{"compound": "PbSnTe2(10-11)", "space_group": "R-3m, No. 166", "system": "terminated by half a layer of Sn, with Te beneath", "method": "r2SCAN+rVV10", "tensile surface stress averaged over directions [N/m]": 0.1}
{"compound": "Cd2OS(30-1)", "space_group": "Cm, No. 8", "system": "terminated by 2 Cd, with CdO2S2 beneath, from the bulk band edges", "method": "r2SCAN meta-GGA", "ionization potential [eV]": 5.8}
{"compound": "alpha-As2Te3", "space_group": "C2/m", "system": "Zr on As's site, site 4i at 0.29 0 0.86, in the growth that favours it most", "method": "r2SCAN+rVV10 with HSE06 band edges", "remark": "further charges may be stable", "formation energy with Fermi level in mid gap [eV]": 0.76}
{"compound": "C8H8O2", "space_group": "P21/c", "system": "F on O's site, site 4e at 0.11 0.05 0.87", "method": "r2SCAN+rVV10 with HSE06 band edges", "zero phonon line (hole capture at charge 0) [eV]": 2.05, "relaxation energy (hole capture at charge 0) [eV]": 0.30, "mean phonon energy (hole capture at charge 0) [meV]": 125, "classical barrier to nonradiative capture (hole capture at charge 0) [eV]": 2.56, "emission peak if radiative (hole capture at charge 0) [eV]": 1.75, "emission width at 300 K (hole capture at charge 0) [eV]": 0.46}